Compound, Symmetry, Case, Theory, Remark, Result, measured
Ti2Si3Ge, C2, -, r²SCAN, -, density of states within about 0.4 eV of the Fermi level 0.338 states/eV per atom; energy of mixing from TiSi2 and TiGe2 in the Fddd structure 19.23 meV/atom, -
chalcopyrite cadmium tin phosphide, I-42d, "Ga-on-Cd substitution (Ga_{Cd}), 1 out of 8", HSE06, -, calculated widest gap near the Fermi level 0.932 eV; calculated gap between filled and empty levels 0.000 eV, "undoped CdSnP2 (chalcopyrite, I-42d): band gap 1.17 eV (298 K, direct)"
Ba3ScIr2O9, P-3m1, -, r²SCAN, -, lattice constant a 5.752 Å; lattice constant c 7.041 Å, -
WNb2ZrN4(11-20) slab, P3m1, 5.9 Å thick film, optPBE-vdW, doubtful: it includes the strain energy of another functional's geometry, surface energy 2.27 J/m², -
Nb5Si2P, Fmmm, -, r2SCAN+rVV10, -, density of states within about 0.4 eV of the Fermi level 0.484 states/eV per atom, -
InScN2, Pmc21, "Zr-on-Sc substitution (Zr_{Sc}), 1 out of 8", MACE-MPA-0 (machine-learned potential), -, substitution energy 0.36 eV, -
ZrMoZn4, F-43m, "Mn substituting for Mo, 1 in 4", LDA, -, density of states within about 0.4 eV of the Fermi level 0.620 states/eV per atom; spin polarisation near the Fermi level -14.58 %; largest spin moment on one atom 3.241 μB, -
Co6Ti5Sc(001) slab, Immm, 12.6 Å thick film, r²SCAN, doubtful, work function 4.27 eV, -
HgPd4La, F-43m, -, BEEF-vdW, -, volume 19.7 Å³ per atom, -
Tl3TeO3F3, R3, "Zn-on-Tl substitution (Zn_{Tl}) (next to 3 F and 3 O), 1 out of 9", TASK, -, net spin moment of the cell 1.003 μB; largest spin moment on one atom 0.259 μB, -
NiRuTi2Ge2(110) slab, Pmn21, 9.7 Å thick film, PBEsol, -, work function 4.28 eV, -
CuCsF3(101) slab, P4/mbm, 6.7 Å thick film, r²SCAN, -, mean distance to the nearest neighbour 2.086 Å; distance between the film's outermost nuclei 6.330 Å; shortest distance between two atoms 1.799 Å, -
WTaSi4, C2/m, "neutral B interstitial defect (B_{i}), relative to the pure elements, supercell of 36 atoms", r2SCAN-L, doubtful: it includes the strain energy of another functional's geometry, defect formation energy 0.86 eV, -
TaHfSi, I4/mmm, -, HSE06, doubtful: it includes the strain energy of another functional's geometry, energy of formation -0.74 eV per atom, -
magnesium orthovanadate, Cmce, "Ti-on-vanadium substitution (Ti_{V}), 1 out of 4", BEEF-vdW, doubtful: it includes the strain energy of another functional's geometry, substitution energy 0.69 eV, -
CaSn4Se6, Cmm2, "(010) surface, 8.8 Å film", r²SCAN, doubtful: it includes the strain energy of another functional's geometry, surface energy 0.20 J/m², -
Ti3Pd, Pm-3n, "Ag substituting for Pd, 1 in 8", optPBE-vdW, -, substitution energy 1.40 eV, -
zinc-blende InAs, F-43m, "Si substituting for As, 1 in 16", mBJ, doubtful, net spin moment of the cell 0.000 μB; largest spin moment on one atom 0.000 μB, -
In2NiPd, Fm-3m, "neutral Ni-on-Pd antisite defect (Ni_{Pd}), calculated in a cell of 32 atoms", HSE06, -, density of states within about 0.4 eV of the Fermi level 0.315 states/eV per atom, -
Sn2Zr2S5Se3, P3m1, "As-on-S substitution (As_{S}) (site 4 of 5), 1 out of 20", rVV10, "doubtful: the moment doesn't fit the electron count, so bands are partly filled on this k-mesh", net spin moment of the cell 0.627 μB; largest spin moment on one atom 0.173 μB, -
Ga5In3N8, Pm, "neutral N vacancy defect (Vac_{N}) (site 6 of 8), relative to the pure elements, supercell of 32 atoms", vdW-DF2, doubtful: it includes the strain energy of another functional's geometry, defect formation energy 1.81 eV, -
BaSr2Ca4, P3m1, "(11-20) surface, 4.0 Å film", AM05, doubtful, density of states within about 0.2 eV of the Fermi level 0.682 states/eV per atom, -
Ga4Au6Sr, P-6m2, -, MS1, -, density of states within about 0.4 eV of the Fermi level 0.324 states/eV per atom, -
Rb2Cs2OBr2, I4/mmm, -, vdW-DF3-opt1, -, mean electron mass 0.37 electron masses, -